[RPBE on rescaled r2SCAN geometries] ditungsten nitride (W2N) in I41/amd, No. 141, suspended 0.55 nm diameter [110]-oriented nanowire, 12 atoms per unit cell, composition W8N4 (remark: this method missed its lab check on elements' work functions; partly reconstructed from the ideal cut; counted from a Fermi level inside its gap): WF = 4.00 eV
[DD-PBE0 on HSE06 geometries] wurtzite AlN in P63mc, Zn on Al's site next to Zn on Al's site, charge +1, spin 3/2, about Cs symmetry, nucleus: Al with 4 N at 1.86 to 1.89 Å, 1.89 Å from the atom with the most spin (remark: the isotropic part lacks core polarization): isotropic hyperfine parameter a for ²⁷Al = -15.8 MHz, b(²⁷Al) = (A_∥ − A_iso)/2 = 0.51 MHz
[PBEsol ΔSCF on r2SCAN+rVV10 geometries] hydroxyl-covered wurtzite-type ZnO(0001) bearing 5.6 bridge-bonded OH groups per square nanometer, C atom (in C10H14InO4; bonded to O and 2 C; one of 4 alike) of the adsorbed product of the step O-H* + In(acac)3 → O-In(acac)2* + Hacac, at a coverage of 0.92/nm² (remark: its lab check passed, but had no case like this; the slab has an unscreened polarization field; the slab's own field lowers the top's lines by roughly 0.2 eV against the substrate's; the product may have lower forms; less sure, as electrons probably drifted into a level that the hole pulls down): BE(C 1s) relative to E_vac of the surface prior to adsorption (single-line experimental calibration) = 290.43 eV
[rev-vdW-DF2] Ir3 cluster adsorbed on clean InP(110), minimum-energy geometry found, adsorbate–surface reaction allowed (remark: the same calculation in r2SCAN+rVV10 missed its lab check; an atom lies within the surface; it reacts with the surface, and a lower structure may well be missing): energy released per atom when isolated adatoms aggregate into the cluster (positive if exothermic) = 0.43 eV, formation energy per atom relative to the bulk metal = 0.43 eV
[ωB97M-V/C-PCM//B3LYP-D4] breaking of the V-O bond in a cluster model of V2O5, VO(OH)2-OVO(OH)2, on reaction with F⁻ in the aqueous phase, explicit solvation by 3 further H2O, 1 mol dm⁻³ etchant, mechanism in which the metal first coordinates the new ligand (remark: this method missed its lab check; the vibrations don't confirm a saddle; the metal has fewer neighbors than in many solids, so may react far more easily than its film; the metal may hold too few waters; ωB97M-V's barriers on metals are below measured ones; forms with a further bridge, which can be much lower, were left out): Gibbs free energy of activation ΔG‡ at 25 °C for the greatest climb from the reactants or any previously reached minimum = 51.2 kJ mol⁻¹, log10 of the pseudo-first-order Eyring rate constant per bond in s⁻¹ at 25 °C and 1 mol/L etchant = 3.8
[ωB97X-D3(BJ)] gas-phase insertion reaction of SiHCl with PtCl2(CO)2 giving Pt(SiHCl2)Cl(CO)2: interatomic distance of the former Pt–Cl bond in the product = 3.54 Å, Mayer bond order of the broken Pt-Cl bond in the product = 0.03, length of the newly formed Pt–Si bond in the product = 2.34 Å, Pt–Si Mayer bond order in the product (new bond) = 0.84, length of the newly formed Si–Cl bond in the product = 2.05 Å, Si–Cl Mayer bond order in the product (new bond) = 1.16
[r2SCAN on HSE06 geometries] m-zirconia, Nb dopant on a Zr site complexed with an Y dopant on a Zr site, charge +1, spin 1/2, about C1 symmetry, nucleus: Nb with 7 O at 1.89 to 2.28 Å, part of the defect, 3.69 Å from the atom with the most spin (remark: not checked against measurements; the sign means little, as η is near 1): ⁹³Nb quadrupolar coupling constant (C_Q) = -69.0 MHz
[r2SCAN-D4//ωB97X-D3(BJ)] association complex formed by AlHF2 and BH3 in the gas phase before they exchange ligands to yield AlH2F and BH2F, calculated as a singlet (remark: not checked against measurements): H_rel (298 K, separated reactants as zero) = -166.6 kJ mol⁻¹
[GGA-PBEsol] cobalt (Co) in Fm-3m, No. 225, substitutional Cd (remark: the same calculation in RPBE missed its lab check): V_rel = 7.7 Å³, rate of change of formation energy with (111) in-plane biaxial tensile strain = -167 meV/%, slope of defect formation energy vs. axial tensile strain, uniaxial stress in the [100] direction = -31 meV/%
[optB88-vdW//rev-vdW-DF2] the reaction CH3CH(CH3)OH* → CH3CH(CH3)O* + H* on Ru(0001) precovered with 1.3 dmpd per nm², 1.59 nm² cell, dmpd: 2,4-dimethylpentadienyl (remark: the same calculation in rev-vdW-DF2 missed its lab check on clean surfaces' barriers; any barrier to entering the layer is left out): transition-state energy relative to the gas-phase reactant = -0.23 eV
[r²SCAN] In-Ga-O in the amorphous phase (In:Ga at. ratio 1:1), O atom (bonded to 2 In and 1 Ga; 3.81 Å from the defect) at interstitial H (charge -1; as H on metal; nearest metals Ga at 1.5 Å, Ga at 2.6 Å, Ga at 2.9 Å, In at 2.9 Å and Ga at 3.0 Å) (remark: such values missed their lab check; a learned potential made the glass; usually not the lowest form at this charge; includes a lasting rearrangement of the glass): C_Q(¹⁷O) = -4.54 MHz, asymmetry η_Q of the quadrupole coupling tensor = 0.82
[HSE06] β-gallium oxide, C dopant on an O site complexed with an O monovacancy, 3-fold Ga-coordinated O site (mean distance 1.91 Å) and 4-fold Ga-coordinated O site (mean distance 2.01 Å), total magnetic moment 1 μB for q = -1 and 0 μB for q = -2, metastable configuration for q = -2 (remark: one charge is never the lowest (negative U); the host also self-traps holes; such values missed their lab check): emission linewidth at 0 K for hole capture by the -2 charge state = 0.48 eV
[r2SCAN+rVV10] a shorted capacitor of polar (Pca21) Hf0.5Zr0.5O2 (001) between Si-ended CoSi2(001) electrodes, 8 cation planes thick, ordered alloy, fluorite-type CoSi2 strained to fit the film, abrupt single-domain model, polarization counted from cubic fluorite, with 1/2 O removed for each outermost cation at its top interface, polarized away from the top interface, planes counted from the interface that the polarization points away from (remark: not checked against measurements; the electrode is strained by up to 5.1%): out-of-plane polar shift between the cation and anion sublattices at cation layer 2 = 0.27 Å, out-of-plane polar shift between the cation and anion sublattices at cation layer 3 = 0.28 Å, out-of-plane polar shift between the cation and anion sublattices at cation layer 4 = 0.28 Å, out-of-plane polar shift between the cation and anion sublattices at cation layer 5 = 0.28 Å, out-of-plane polar shift between the cation and anion sublattices at cation layer 6 = 0.29 Å, out-of-plane polar shift between the cation and anion sublattices at cation layer 7 = 0.27 Å
[G0W0@ωB97X-D3(BJ)//ωB97X-D3(BJ)] gaseous Mo(SiH3)F5, name: pentafluoro(silyl)molybdenum (remark: not checked against measurements): binding energy of occupied level 1 counted down from the HOMO, degenerate levels counted once = 10.8 eV, binding energy of occupied level 2 counted down from the HOMO, degenerate levels counted once = 13.5 eV, binding energy of occupied level 3 counted down from the HOMO, degenerate levels counted once = 13.7 eV, binding energy of occupied level 4 counted down from the HOMO, degenerate levels counted once = 14.2 eV, binding energy of occupied level 5 counted down from the HOMO, degenerate levels counted once = 14.8 eV, binding energy of occupied level 6 counted down from the HOMO, degenerate levels counted once = 15.2 eV
[r2SCAN+rVV10 with HSE06 band edges] 2H-MoTe2 in P63/mmc, Bi on Mo's site, in the growth that favours it most, with chemical potentials relative to the elements of -0.67 eV for Bi and -0.92 eV for Mo (remark: not checked against measurements): energy of formation for net charge +1 with the electron chemical potential at the VBM = 3.03 eV, energy of formation for net charge 0 with the electron chemical potential at the VBM = 3.43 eV, energy of formation for net charge -1 with the electron chemical potential at the VBM = 4.03 eV, energy of formation for net charge -2 with the electron chemical potential at the VBM = 4.95 eV, energy of formation for net charge -3 with the electron chemical potential at the VBM = 6.27 eV, E_form (E_F at midgap) = 3.43 eV
[PBEsol ΔSCF on r2SCAN+rVV10 geometries] α-cristobalite SiO2(101) with 4.9 Q³ silanols/nm², C atom (in C6H13O3V; bonded to O and 2 C) of the adsorbed product of the step O-VO(OiPr)2* + H → O-VO(OiPr)(OCMe2)* + H2 (earlier: VO(OiPr)3 binds at O-H and loses OiPr as iPrOH), at a coverage of 0.61/nm² (remark: its lab check passed, but had no case like this; the product may have lower forms; less sure, as electrons probably drifted into a level that the hole pulls down): BE(C 1s) relative to E_vac of the surface prior to adsorption (single-line experimental calibration) = 292.16 eV